Computed values

Q: What does DFT-r2SCAN give for K2Li2NbAlAs4 [No. 21]?
A: The crystallographic density Dx is 3.51 g/cc, the decomposition energy ΔEd (compound minus competing phases) is 76 meV atom⁻¹ and the E_coh is 3.33 eV/atom.

Task: estimate the r2SCAN-L result for Sr2Ge (strontium germanide) [No. 225].
Answer: crystallographic density Dx 3.69 g/cc

Task: estimate the r2SCANh result for BiTa8V7O40 (bismuth tantalum vanadium oxide) [No. 8].
Answer: ΔEf -2.70 eV/atom

Q: What does r2SCAN+rVV10 give for Bi23MoAs7Te24Se(001) surface [No. 8]?
A: The surface formation energy is 0.33 J/m².

Task: estimate the r2SCAN+U result for RaCu2O4 (radium copper oxide) [No. 128].
Answer: area-weighted mean surface energy from the Wulff construction 0.52 J/m², Wulff area fraction of the main facet family 81 %, flatness of the equilibrium crystal habit 1, elongation of the Wulff shape 2.74, sphericity of the Wulff shape 0.76 and ΔEf (5 nm particle) -1.247 eV/atom

Q: What does DFT-r2SCAN give for the (001) surface of ZrAs2 [Pnma]?
A: The surface formation energy is 1.11 J/m².

Task: estimate the r2SCAN+rVV10 result for YInS2 (yttrium indium sulfide) [No. 194].
Answer: modulus of rigidity 26 GPa and E 66 GPa

Q: What does DFT-r2SCAN give for TmPt4In intermetallic [No. 216] (remark: 4f moments left out)?
A: The magnetization M is 0.00 μ_B/atom.

Task: estimate the DFT-r2SCAN result for TiW4 intermetallic [No. 139].
Answer: modulus of rigidity 114 GPa and E 299 GPa

Task: estimate the DFT-PBEsol result for the (20-1) surface plane of Ta3AlSi5 (tantalum aluminum silicide) [No. 5].
Answer: E_vac − EF 4.39 eV

Q: What does r2SCAN+U, scaled to measurement give for Mg4HgS5 [R3m]?
A: The Mn²⁺ luminescence energy from r2SCAN+U is 2.27 eV.

Q: What does r2SCAN+rVV10 give for DySCl [No. 59]?
A: The B0 is 32 GPa.

Task: estimate the DFT-r2SCAN result for Tl4BeAl4Si2S13 [I-4c2].
Answer: volume per atom 26.2 Å³/atom

Task: estimate the DFT-r2SCAN result for the (10-14) surface of Nb15VMn15Be [R3m] (no spin).
Answer: surface formation energy 2.86 J/m²

Task: estimate the r2SCAN+U result for Sc11W5O32 [P2].
Answer: ΔEf -3.19 eV/atom

Task: estimate the r2SCAN+rVV10 result for GdAg11AlAs3Se16 [No. 6].
Answer: crystallographic density Dx 5.87 g/cc, decomposition energy ΔEd (compound minus competing phases) 76 meV atom⁻¹ and E_coh 3.25 eV/atom